With r2SCAN, we obtain for Cl on O's site next to Cl on O's site in α-Al2O3 (space group R-3c) (charge +2) (remark: such values missed their lab check) an initial-state chemical shift of the oxygen 1s binding energy for one atom 4.0 Å from the centre of the defect, referenced to the perfect lattice of 0.91 eV and an initial-state chemical shift of the oxygen 1s binding energy for one atom 4.4 Å from the centre of the defect, referenced to the perfect lattice of 0.90 eV.
With r2SCAN, we obtain for Al on Zr's site next to F on O's site in HfZrO4 (space group Pc) (polar orthorhombic phase, Hf and Zr in alternate (001) planes, charge 0, on the O site with 2 Zr at 2.04 to 2.16 Å and 1 Hf at 2.13 Å) (remark: such values missed their lab check) an initial-state O 1s core-level binding energy shift relative to the pristine crystal for an atom 2.9 Å from the defect center (higher value of 2 inequivalent site types at that distance) of 0.06 eV, an initial-state chemical shift of the oxygen 1s binding energy for one atom 3.2 Å from the centre of the defect, referenced to the perfect lattice of 0.02 eV, an initial-state chemical shift of the oxygen 1s binding energy for one atom 3.3 Å from the centre of the defect, referenced to the perfect lattice of 0.04 eV, an initial-state chemical shift of the oxygen 1s binding energy for one atom 3.4 Å from the centre of the defect, referenced to the perfect lattice of 0.10 eV, an initial-state chemical shift of the oxygen 1s binding energy for one atom 3.6 Å from the centre of the defect, referenced to the perfect lattice of 0.21 eV and an initial-state chemical shift of the oxygen 1s binding energy for one atom 3.7 Å from the centre of the defect, referenced to the perfect lattice of 0.01 eV.
Calculations on P on O's site in monoclinic HfO2 (space group P21/c) (charge +1, on the O site with 3 Hf at 2.04 to 2.14 Å) with r2SCAN (remark: such values missed their lab check) yield an initial-state chemical shift of the oxygen 1s binding energy for one atom 2.1 Å from the centre of the defect, referenced to the perfect lattice of 1.75 eV, an initial-state O 1s BE shift vs. pristine bulk (one atom at 2.7 Å from the defect center, lower-valued of 2 distinct environments there) of 0.02 eV, an initial-state O 1s core-level binding energy shift relative to the pristine crystal for an atom 2.7 Å from the defect center (higher value of 2 inequivalent site types at that distance) of 0.47 eV, an initial-state chemical shift of the oxygen 1s binding energy for one atom 2.8 Å from the centre of the defect, referenced to the perfect lattice of 0.36 eV, an initial-state ΔE$_{B}$(O 1s) w.r.t. perfect crystal (avg. of 2 atoms at r = 2.9 Å from defect center, lower-valued of 2 site types at this r) of 0.28 eV and an initial-state O 1s core-level binding energy shift relative to the pristine crystal for an atom 2.9 Å from the defect center (higher value of 2 inequivalent site types at that distance) of 0.34 eV.
With r2SCAN, we obtain for Cl on O's site next to Ge on Zr's site in monoclinic ZrO2 (space group P21/c) (charge +1, on the O site with 3 Zr at 2.05 to 2.16 Å) (remark: such values missed their lab check) an initial-state O 1s BE shift vs. pristine bulk (one atom at 2.1 Å from the defect center, lower-valued of 2 distinct environments there) of 0.38 eV, an initial-state O 1s core-level binding energy shift relative to the pristine crystal for an atom 2.1 Å from the defect center (higher value of 2 inequivalent site types at that distance) of 0.47 eV, an initial-state chemical shift of the oxygen 1s binding energy for one atom 2.2 Å from the centre of the defect, referenced to the perfect lattice of 0.32 eV, an initial-state chemical shift of the oxygen 1s binding energy for one atom 2.4 Å from the centre of the defect, referenced to the perfect lattice of 0.44 eV, an initial-state chemical shift of the oxygen 1s binding energy for one atom 2.7 Å from the centre of the defect, referenced to the perfect lattice of -0.43 eV and an initial-state chemical shift of the oxygen 1s binding energy for one atom 3.0 Å from the centre of the defect, referenced to the perfect lattice of 0.72 eV.